First-principles data

Within r²SCAN on r²SCAN+rVV10 geometries, a surface Ti atom (bonded to 6 N; 3.6 Å below the surface's top heavy atom; one of 12 alike) of O/TiN(111) (1 ML in bulk-continuation N sites, 1/3 of the O present as OH) (remark: an idealized termination) is found to have an initial-state Bader charge of Ti (no core hole) of 1.76 e, a net Bader charge of the core-ionized titanium atom, core-hole charge included of 1.39 e and a range of initial-state Ti 2p3/2 core-level shifts among like atoms (max − min) of 0.16 eV. A surface Ti atom (bonded to 8 Si, and to O of the adsorbate; level with the adsorbate-free surface's top heavy atom) beside intact adsorbed EtOH on bare TiSi2 (001) substrate (C54 phase) (surface coverage 0.64 nm⁻²) was studied in r²SCAN on r²SCAN+rVV10 geometries (remark: the thin slab distorts; the surface is metastable, as it has a lower form), where its initial-state Bader charge of Ti (no core hole) equals 1.34 e and its net Bader charge of the core-ionized titanium atom, core-hole charge included equals 0.94 e.